{"compound": "surface reaction Si₂H₆(ads) → SiH₃SiH₂(ads) + H(ads) on Co/Si-terminated CoSi(100) initially covered with CO at 3.4 per nm²", "system": "lateral cell area: 1.17 nm²", "method": "r2SCAN+rVV10//rev-vdW-DF2", "remark": "the same calculation in rev-vdW-DF2 missed its lab check on clean surfaces' barriers; no saddle was found on the path; the slab's lower magnetic state isn't used; the clean surface's value is doubtful; the top lies below the separated reactants or products", "energy of the proposed path's top less that on the clean surface, both relative to the gas [eV]": -0.24}
{"compound": "the reaction RuCl2(CO)3* + Al* → RuCl(CO)3* + AlCl* on Al-terminated RuAl(100) precovered with 14.9 Al per nm²", "system": "1.61 nm² cell", "method": "optB88-vdW//rev-vdW-DF2", "remark": "the same calculation in rev-vdW-DF2 missed its lab check on clean surfaces' barriers; the surface itself rearranges; the layer is metastable; no saddle was found on the path; the clean surface's cell may differ in width", "energy of the proposed path's top less that on the clean surface, both relative to the gas [eV]": -0.24}
{"compound": "the reaction Zn(C2H5)2* → Zn(C2H5)* + C2H5* on Mo(110) precovered with 2.3 (Cp) per nm²", "system": "1.75 nm² cell", "method": "rev-vdW-DF2", "remark": "this method missed its lab check on clean surfaces' barriers; no saddle was found on the path; the clean surface's cell may differ in width", "energy of the proposed path's top less that on the clean surface, both relative to the gas [eV]": 0.23}